As substituting for Si in plane 3 (site 1, 4 Si neighbors) at the a-Zr$_{0.50}$Si$_{0.50}$/Si interface, sample 2 was studied in PET-MAD (a learned potential, unrelaxed), where its impurity segregation energy from the bulk equals -0.13 eV. the Ru Σ7(0001) twist GB with O_i at site 1 and S_Ru at the loose site was studied in DFT-r2SCAN, where its mean segregation energy ΔE$_{seg}$ per point defect equals -1.67 eV, its γ$_{GB}$ equals -0.0224 J m-2, its GB excess volume equals 0.476 Å and its specific resistance equals 0.7035 fΩ m². Within PET-MAD (a learned potential, grain ang: 19, relaxed ang: 14), a Σ11(113) grain boundary in Cu with O at interstitial site 1 (3-fold supercell) is found to have a mean segregation energy ΔE$_{seg}$ per point defect of -0.676 eV, a γ$_{GB}$ of 0.00591 J m-2 and a GB excess volume of 0.309 Å. Within LDA (SIESTA, on a learned potential's structure, single-ζ), the Ir Σ19(331) GB with Si_i at site 1 is found to have a specific resistance of 0.7293 fΩ m². a (11-23) grain boundary in Ru with its roomy atom taken out, in a 2-fold cell was studied in PET-MAD (a learned potential), where its mean segregation energy ΔE$_{seg}$ per point defect equals -0.976 eV, its γ$_{GB}$ equals 2.00 J m-2 and its GB excess volume equals 0.336 Å. Within r2SCAN (VASP, relaxed), substitutional Se on Si site 1 (6 Ti and 2 Si neighbors) in the film of the amorphous Ti$_{0.50}$Si$_{0.50}$/Si contact (sample 11) is found to have an impurity segregation energy from the bulk of -1.62 eV, an electron Schottky barrier shift Δφ$_{Bn}$ of 0.0314 eV and a dopant-induced volume change ΔV of -2.28 Å³. the Ru grain boundary on (10-12) with interstitial hole 2 occupied by C was studied in LDA (SIESTA, unrelaxed, minimal basis), where its specific resistance equals 0.4873 fΩ m². Within PET-MAD (a learned potential), the Σ = 11 (113) boundary in copper with sulfur segregated to the large-volume substitutional site in a supercell 3 times the base cell is found to have a mean segregation energy ΔE$_{seg}$ per point defect of -0.188 eV and a GB excess volume of 0.584 Å. Within a tunnelling model on HSE06+SOC, As for Si in plane 2 (site 1, with 4 Si as neighbours) at a contact of amorphous Ti0.50Si0.50 on Si, sample 17 is found to have a log10(ρc [Ω·cm²]) of -9.16. Within PET-MAD (a learned potential), O/Pd/Ag/Pd(111) at +2% strain is found to have an O chemisorption energy at 1/4 ML of -2.20 eV, a differential adsorption energy of oxygen on going from 1/4 to 1/2 monolayer of -1.50 eV, an oxygen adsorption energy for the coverage step from 1/2 to 1 ML of -0.139 eV and a perpendicular O–substrate stretch at θ = 1/4 ML of 431 cm^-1. Within a tunnelling model on r2SCAN (VASP, relaxed, spin orbit: False), the Si/amorphous Ti$_{0.50}$Si$_{0.50}$ interface (sample 14) with Sb in place of Si at site 3 of layer 2 (neighboring atoms: 2 Ti and 4 Si) is found to have a log10(ρc [Ω·cm²]) of -9.30. Within OrbMol (a learned potential, on PBE0 structures), the reaction in which SiH(CH$_3$) inserts into the bond between H$_3$C and SiH$_3$ is found to have a barrier to insertion of 37.89 kJ mol⁻¹, a net energy change from reactants to products of -213.94 kJ mol⁻¹ and a singlet-triplet energy gap ΔE$_{ST}$ of the attacker of 115.74 kJ mol⁻¹. Within PET-MAD (a learned potential, unrelaxed), the Ge/amorphous Ti$_{0.50}$Ge$_{0.50}$ interface (sample 3) with S in place of Ge at site 2 of layer 1 (neighboring atoms: 1 Ti and 3 Ge) is found to have an impurity segregation energy from the bulk of -1.36 eV. Within HSE06 (VASP, on relaxed structures, test path: True), P migration along Si³⁺-O-Si⁴⁺ at the Si(110)/SiO$_2$ interface under +4.4% strain (model A, across site 19, Si-O-Si angle 143°) is found to have a reaction energy of the hop of 0.0428 eV and a migration barrier height ΔE$_m$ of 1.11 eV. Within RPA (VASP), O on Co(0001) is found to have an O chemisorption energy at 1/4 ML of -2.73 eV and a differential adsorption energy of oxygen on going from 1/4 to 1/2 monolayer of -1.64 eV. the second configuration of the Mo Σ19(116) GB with a loose-site vacancy and a compressed-site vacancy was studied in PET-MAD (a learned potential), where its mean segregation energy ΔE$_{seg}$ per point defect equals -2.84 eV, its γ$_{GB}$ equals 1.87 J m-2 and its GB excess volume equals 0.198 Å. a-Ti$_{0.33}$(Si,Ge)0.67/Si$_{0.5}$Ge$_{0.5}$ interface model 4 with Al_Ge in plane 5 (site 3, first shell of 1 Ge and 3 Si) was studied in r2SCAN (VASP, relaxed), where its impurity segregation energy from the bulk equals -0.25 eV, its electron Schottky barrier shift Δφ$_{Bn}$ equals 0.958 eV and its dopant-induced volume change ΔV equals 1.51 Å³. a Σ3(111) molybdenum grain boundary with carbon segregated to interstitial site 3 was studied in r2SCAN (our DFT code, on a learned potential's structure), where its specific resistance equals 0.9995 fΩ m². a 2-fold supercell of the (10-11) grain boundary in ruthenium with oxygen replacing the host atom at the more open site was studied in PET-MAD (a learned potential), where its mean segregation energy ΔE$_{seg}$ per point defect equals 0.845 eV and its GB excess volume equals 0.608 Å. the Si/amorphous Ti$_{0.50}$Si$_{0.50}$ interface (sample 10) with Al in place of Si at site 2 of layer 1 (neighboring atoms: 2 Ti and 2 Si) was studied in a tunnelling model on r2SCAN (VASP, relaxed, k points: 3), where its log10(ρc [Ω·cm²]) equals -8.81. a Σ11(332) grain boundary in Mo with S in hole 3 and O for its roomy atom and C for its tight atom was studied in PET-MAD (a learned potential), where its mean segregation energy ΔE$_{seg}$ per point defect equals -1.43 eV and its GB excess volume equals 1.60 Å. a (10-13) grain boundary in Ru, second form, with C in hole 1 and O for its tight atom was studied in PET-MAD (a learned potential), where its mean segregation energy ΔE$_{seg}$ per point defect equals -1.06 eV, its γ$_{GB}$ equals -0.608 J m-2 and its GB excess volume equals 0.605 Å. oxygen on Zr(0001), after 1 L of O2 at 450 K was studied in kinetic Monte Carlo on the mean of r2SCAN and BEEF-vdW, where its O$_{ads}$ coverage equals 0.10 ML. the Si⁴⁺–O–Si⁴⁺ diffusion path of platinum (charge state +1) across site 5 (Si–O–Si = 125°) in a-SiO$_2$ structure A was studied in r2SCAN (CP2K, on a learned potential's structure), where its reaction energy of the hop equals 0.437 eV and its migration barrier height ΔE$_m$ equals 0.437 eV.